{"compound": "Sn4CdS4Te", "space_group": "I4/m", "method": "SevenNet-l3i5 (machine-learned potential)", "formation energy [eV per atom]": -0.4}
{"compound": "Mo3TaSe4Te4", "space_group": "Pm", "method": "rev-vdW-DF2", "formation energy [eV per atom]": -0.5}
{"compound": "NiCu2", "space_group": "Cmmm", "method": "AM05", "remark": "doubtful: it includes the strain energy of another functional's geometry", "formation energy [eV per atom]": 0.0}
{"compound": "VRe2", "space_group": "Fd-3m", "method": "SCAN+rVV10", "remark": "doubtful", "formation energy [eV per atom]": 0.0}
{"compound": "K2MnCl4Br2", "space_group": "I4/mmm", "method": "MACE-MPA-0 (machine-learned potential)", "formation energy [eV per atom]": -1.5}
{"compound": "Fe3In", "space_group": "Fm-3m", "method": "SevenNet-l3i5 (machine-learned potential)", "formation energy [eV per atom]": 0.2}
{"compound": "CrAl3", "space_group": "I4/mmm", "method": "PET-OMat-S (machine-learned potential)", "remark": "not the ground state", "formation energy [eV per atom]": -0.1, "measured": "CrAl3 (phase not stated): formation enthalpy = -12 kcal/mol (298 K)"}
{"compound": "Ni3Ga", "space_group": "Fm-3m", "method": "MACE-MPA-0 (machine-learned potential)", "formation energy [eV per atom]": -0.2}
{"compound": "Ta2RuCo3Ni2", "space_group": "Cmmm", "method": "mBEEF", "remark": "doubtful: it includes the strain energy of another functional's geometry", "formation energy [eV per atom]": -0.3}
{"compound": "NaC", "space_group": "Immm", "method": "GGA-PBEsol", "formation energy [eV per atom]": 0.3, "measured": "Na2C2 (I41/acd): formation enthalpy = 4.1 kcal/mol"}
{"compound": "Cu2SnS3", "space_group": "P-3m1", "method": "GGA-PBEsol", "formation energy [eV per atom]": -0.2, "measured": "Cu2SnS3 (phase not stated): formation enthalpy = -263.79 kJ/mol (298 K, from measured reaction enthalpy plus reference data)"}
{"compound": "Rb2ScSbTe4", "space_group": "P2/m", "method": "HSE", "formation energy [eV per atom]": -1.0}
{"compound": "Ti4RuAlC2", "space_group": "P-6m2", "method": "PET-OMat-S (machine-learned potential)", "formation energy [eV per atom]": -0.7}
{"compound": "Sc2AuAl", "space_group": "P4/mmm", "method": "PET-MAD-S 1.6 (machine-learned potential)", "formation energy [eV per atom]": -0.7}
{"compound": "pseudobrookite Sc2TiO5", "method": "MACE-MPA-0 (machine-learned potential)", "formation energy [eV per atom]": -3.5}
{"compound": "Sr2ZrRuO6", "space_group": "Fm-3m", "method": "MACE-MPA-0 (machine-learned potential)", "formation energy [eV per atom]": -2.7}
{"compound": "Cd3Se2Te", "space_group": "P2/m", "method": "PET-OMAD-S (machine-learned potential)", "formation energy [eV per atom]": -0.4}
{"compound": "BaAuO2", "space_group": "Cmmm", "method": "GGA-PBEsol", "formation energy [eV per atom]": -1.5}
{"compound": "Hf3SeTe5", "space_group": "P3m1", "method": "r²SCAN+D3(BJ)", "formation energy [eV per atom]": -1.1}
{"compound": "TiNiGe4", "space_group": "F222", "method": "HSE", "formation energy [eV per atom]": -0.1}
{"compound": "ordered Si0.5Ge0.375Sn0.125", "space_group": "Cmm2", "method": "GGA-PBEsol", "formation energy [eV per atom]": 0.1}
{"compound": "In4Ga3P6Sb", "space_group": "R3m", "method": "SOGGA11", "remark": "doubtful: it includes the strain energy of another functional's geometry", "formation energy [eV per atom]": -0.2}
{"compound": "Mg4In4Ga", "space_group": "Cm", "method": "OFR2", "remark": "doubtful: it includes the strain energy of another functional's geometry", "formation energy [eV per atom]": -0.1}
{"compound": "ordered Zr1.5Ti1.5Sn", "space_group": "P-6m2", "method": "r²SCAN-L", "formation energy [eV per atom]": -0.3}
{"compound": "Rb3CrSe4", "space_group": "I-43m", "method": "r²SCAN", "remark": "doubtful: it includes the strain energy of another functional's geometry", "formation energy [eV per atom]": -1.0}
{"compound": "ZrNiRh2", "space_group": "Pmmm", "method": "r²SCAN", "formation energy [eV per atom]": -0.6}
{"compound": "LiTiPt6", "space_group": "P4/mmm", "method": "PET-OMat-S (machine-learned potential)", "formation energy [eV per atom]": -0.7}
{"compound": "Ta4RuCo7", "space_group": "P2/m", "method": "SevenNet-0 (machine-learned potential)", "formation energy [eV per atom]": -0.2}
{"compound": "Ni3Mo2Al", "space_group": "P4/mmm", "method": "GGA-PBEsol", "formation energy [eV per atom]": -0.2}
{"compound": "TaPt2Se3Te3", "space_group": "P3m1", "method": "mBEEF", "remark": "doubtful: it includes the strain energy of another functional's geometry", "formation energy [eV per atom]": -0.4}
{"compound": "Hf3Zr3PdSb2", "space_group": "P-62m", "method": "SCAN", "remark": "doubtful: it includes the strain energy of another functional's geometry", "formation energy [eV per atom]": -0.7}
{"compound": "MnFe4Pt3", "space_group": "Pm", "method": "GGA-PBEsol", "formation energy [eV per atom]": -0.1}